DFT results

Ti₃ZnN (Cmcm) / DFT (r2SCAN) / density: 5.48 g/cm³ / energy above competing phases: -25 meV/atom / cohesive energy: 5.07 eV/atom / states at Fermi level: 0.66 per eV per atom